Calculated properties

- Rb2CdSnCl6 [R-3]: HISS+SOC volume 30.4 A^3/atom